DFT results

Crystal, Space group, Case, Theory, Remark, Result
Si3CGe2, Cm, -1% (010) biaxial strain, PET-OMat-S (machine-learned potential), -, strain energy per atom 2.285 meV atom⁻¹; mean in-plane stress σ∥ (positive = tensile) -2.100 GPa
CdZn3S2Te2, Cmm2, "+1.5% uniaxial strain along [001], other dimensions held", PET-OMAD-S (machine-learned potential), -, strain energy per atom 1.295 meV atom⁻¹; applied uniaxial stress (σ > 0 for tension) 1.106 GPa
Sn2GeSeTe2, P-3m1, "+2.4% shear, axes [0001] and [1-100]", optB88-vdW, -, strain energy per atom 2.426 meV atom⁻¹; shearing stress 1.067 GPa
Li2O, Fm-3m, +2% biaxial strain in the (111) plane, LAK, -, strain energy per atom 1.870 meV atom⁻¹; mean in-plane stress σ∥ (positive = tensile) 3.154 GPa
WS2, P63/mmc, +1% uniaxial strain along [11-20], RPBE, doubtful: it includes the strain energy of another functional's geometry, strain energy per atom -3.498 meV atom⁻¹
ordered Ge0.3Si0.7, Imm2, +3% (001) biaxial strain, GFN1-xTB (tight binding), -, strain energy per atom 14.42 meV atom⁻¹; mean in-plane stress σ∥ (positive = tensile) 3.263 GPa
Sc2GaAlO6, R3, "+1.5% shear, axes [0001] and [1-100]", MACE-MPA-0 (machine-learned potential), -, strain energy per atom 0.640 meV atom⁻¹; shearing stress 1.280 GPa
HfSnS4, P3m1, -1% biaxial strain in the (0001) plane, PET-OMat-S+D3(BJ) (machine-learned potential), -, strain energy per atom 2.358 meV atom⁻¹; mean in-plane stress σ∥ (positive = tensile) -1.725 GPa
Na2HgO2, I4/mmm, "+3.6% shear, axes [100] and [001]", DFT (LDA), -, strain energy per atom 0.522 meV atom⁻¹; shearing stress 0.412 GPa
Cu3Ag3Sn2, Pmm2, +2% (001) biaxial strain, PET-OMAD-S (machine-learned potential), -, strain energy per atom 3.436 meV atom⁻¹; mean in-plane stress σ∥ (positive = tensile) 1.974 GPa
8H-ZnS, -, +4.5% axial strain along [0001] at fixed cross-section, DFT (PBE), -, strain energy per atom 15.86 meV atom⁻¹; applied uniaxial stress (σ > 0 for tension) 5.411 GPa
Mn2Fe2PdNi11, Amm2, +1% biaxial strain in the (100) plane, SevenNet-l3i5 (machine-learned potential), -, strain energy per atom 1.266 meV atom⁻¹; mean in-plane stress σ∥ (positive = tensile) 1.740 GPa